Calculated properties

Task: estimate the RPBE//rev-vdW-DF2 result for the reaction SiF2N(CH3)2* → N(CH3)2* + SiF2* on Mo/Si-terminated tetragonal MoSi2(110) (remark: not checked against measurements).
Answer: reaction energy for separately adsorbed reactants and products 0.47 eV

Q: What does r²SCAN on r²SCAN+rVV10 geometries give for the reaction P=O + H2 → P(H)-OH of one molecule with one P=O bond in borophosphosilicate glass with three B and two P to 14 Si (modelled as Si28B6P4O75) (mean over 3 typical bonds) (remark: the same calculation in r2SCAN+rVV10 missed its lab check on reaction energies; the glass is a bond-switching model)?
A: The ΔE<sub>rxn</sub> (vs. free molecule + empty glass, negative = favourable) is 0.76 eV.

Q: What does r²SCAN+rVV10 give for the reaction H* + H* → H2(g) (recombinative desorption) at two top atoms that face each other across a trough (In-H and P-H) on otherwise clean InP(110) (1.47 nm² cell) (remark: not checked against measurements)?
A: The reaction energy to the separated products is -0.06 eV, the surface reaction energy excluding product desorption is -0.16 eV and the E<sub>des</sub> (product) is 0.10 eV.

Task: estimate the optB88-vdW//rev-vdW-DF2 result for the bond scission of adsorbed Ni(CO)<sub>3</sub> that gives Ni(CO)<sub>2</sub>* and CO* on the Al-terminated (10-11) surface of Ni<sub>2</sub>Al<sub>3</sub> (remark: this method puts whole depositions too far uphill; a bond is so stretched that an adsorbate may be little more than its pieces).
Answer: reaction energy for separately adsorbed reactants and products -0.79 eV